[DFT-LDA] GaNaK₂I₄ (No. 10), neutral gallium on the iodine site (GaI) (next to 2 Ga, 3 K and 1 Na), supercell of 32 atoms: calculated largest energy gap near the Fermi level = 1.518 eV, calculated ε(lowest unoccupied) − ε(highest occupied) = 0.049 eV
[r2SCAN+D3(BJ)+SOC] Ag₆Nb₂Ta (No. 166): volume = 16.8 Å³ per atom
[AM05] Zr5N5O2 (C2/m), neutral Zr vacancy (next to 4 N and 2 O), 36-atom cell (remark: doubtful: the average over energy may be far from the value at the Fermi level itself, and can even change the other way): average DOS within approximately ±0.4 eV of the Fermi level = 0.158 states/eV per atom
[HSE12s] WTi2O6 (C222): highest spin magnetic moment among all atomic sites = 0.681 Bohr magnetons
[GGA-PBEsol] Al₂Cu₂ZnTe₆ (No. 1): average DOS within approximately ±0.4 eV of the Fermi level = 0.429 states/eV per atom, E_mix (ref. Zn₃Al₂Te₆ and Cu₃Al₂Te₆, both R3) = 10.8 meV per atom
[PET-OMAD-S+D3(BJ) (machine-learned potential)] Rb4K4Ag4As3P (Cm): bulk modulus B0 = 26 GPa
[HSE] Cu₂Pt₂Co(112̄0) surface (No. 160), d_slab = 8.0 Å (remark: doubtful): workfunction = 4.56 eV
[DD-r2SCANH] PtRaCl₆ (No. 166): calculated band gap = 3.86 eV
[HSE] CaIn6Sn (P4/mmm), Mg substituting for In (site 1 of 2), 1 in 24: substitution energy E_sub = 0.00 eV
[DD-r2SCANH] chalcopyrite magnesium silicon diphosphide, rhenium at the magnesium position (ReMg), substituted fraction x = 1/16: total spin moment per cell = 1 Bohr magnetons, highest spin magnetic moment among all atomic sites = 0.512 Bohr magnetons
[SevenNet-l3i5 (machine-learned potential)] ZrMoN2 (R-3), Hf substituting for Zr (site 2 of 2), 1 in 12: substitution energy E_sub = -0.36 eV
[r²SCAN] SnGe (No. 8), arsenic at the germanium position (AsGe) (next to 2 Ge and 2 Sn), substituted fraction x = 1/18: average DOS within approximately ±0.4 eV of the Fermi level = 0.119 states/eV per atom
[LAK] CaLiAs (No. 129) (remark: doubtful: it includes the strain energy of another functional's geometry): heat of formation = -1.09 eV/atom
[HSE] PdIrSi₂(010) surface (No. 11), d_slab = 10.5 Å: calculated band gap = 0.00 eV
[HISS] C40 titanium disilicide(112̄0) surface, d_slab = 3.9 Å: workfunction = 3.67 eV [experiment: TiSi2 (Fddd): work function 3.95 eV]
[GGA-PBEsol] In₃NiCa₃Ge₂(101̄0) surface (No. 189), d_slab = 18.9 Å: workfunction = 3.31 eV